{"compound": "Rb₂TeSe₂", "space_group": "Cmc2₁, orthorhombic", "method": "DFT-PBEsol", "transverse acoustic velocity v_T in polycrystalline form [km s⁻¹]": 1.629, "Debye temperature from elastic constants [K]": 167.4}
{"compound": "CaTl₃ (311) surface", "space_group": "Pm3̄m, cubic", "system": "8.6-Å-thick slab", "method": "mBEEF", "remark": "doubtful", "density of electronic states g(E) within roughly 0.2 eV on either side of the Fermi level [states/eV per atom]": 0.487}
{"compound": "Hf₄AuGeN₂", "space_group": "P6̄m2, hexagonal", "method": "N12", "density of electronic states g(E) within roughly 0.2 eV on either side of the Fermi level [states/eV per atom]": 0.368}
{"compound": "CaCoSi", "space_group": "P4/nmm", "method": "DFT-r2SCAN", "cell volume per atom [Å3/atom]": 19.1}
{"compound": "YMn₂Al₂C", "space_group": "P4/mmm, tetragonal", "system": "Ge on the C site (Ge_C), site fraction 1/4", "method": "PBEsol+DMFT", "maximum PM-phase persistent d-shell moment [μ_B]": 2.277, "largest instantaneous d-shell magnetic moment [μ_B]": 2.808}
{"compound": "W₂Al₅", "space_group": "P4/mbm, tetragonal", "system": "neutral missing W atom (V_W), 42-atom cell, W-rich growth conditions", "method": "DFT-r2SCAN", "formation energy [eV]": 1.27}
{"compound": "B19′ NiTi (001) surface", "system": "9.3-Å-thick slab", "method": "DFT-r2SCAN", "E_surf [J/m2]": 1.86}
{"compound": "Ni₂Cu (001) surface", "space_group": "I4₁/amd, tetragonal", "system": "15.7-Å-thick slab", "method": "DFT-r2SCAN", "magnetization M [μB/atom]": 0.39}
{"compound": "Ba₃TaN₃", "space_group": "Cmcm, orthorhombic", "method": "DFT-HSE06", "mass density [g/cm^3]": 6.495, "mean nearest-neighbour distance [Å]": 2.306, "cell length a [Å]": 9.419, "length of lattice vector b [Å]": 11.64, "unit-cell parameter c [Å]": 5.920, "average distance between Ba and its 4 nearest neighbours [Å]": 2.896}
{"compound": "V₂MnBr₆", "space_group": "C2/m, monoclinic", "system": "neutral missing Br atom (Va_Br) (next to 3 V), supercell size: 27 atoms", "method": "rVV10", "remark": "not the ground state", "total spin magnetic moment of the cell [μ_B]": 34, "maximum site-projected spin moment [μ_B]": 4.543}
{"compound": "Ga₇BAs₄Sb₄", "space_group": "Amm2, orthorhombic", "system": "Se on the As site (Se_As) (site 1 of 3), site fraction 1/8", "method": "DFT-r2SCAN", "theoretical maximum bandgap in the neighbourhood of the Fermi energy [eV]": 0.253, "theoretical E_gap (HOMO-LUMO) [eV]": 0.000}
{"compound": "Ca₃Zn₅Ru₂O₁₂", "space_group": "R32, rhombohedral", "method": "DFT-r2SCAN", "heat of formation [eV/atom]": -1.79}